First-principles data

1. reduced-density amorphous InGaZnO<sub>4</sub> (ρ = 5.53 g cm⁻³), O atom (bonded to 2 Ga and 1 Zn; 3.18 Å from the defect) at interstitial H (charge +1; as a hydroxyl; nearest metals Ga at 2.4 Å, Ga at 2.6 Å, Zn at 2.6 Å, Zn at 2.9 Å and Ga at 3.0 Å): r2SCAN meta-GGA (remark: not checked against measurements; a learned potential made the glass; without the cell's charged background, about 0.2 eV higher per unit of positive charge; with the core hole its sign may differ) initial-state O 1s core-level binding energy shift relative to the O average in the defect-free film 0.50 eV, ΔE<sub>B</sub>(O 1s, initial state) with respect to the same site in the defect-free cell 0.11 eV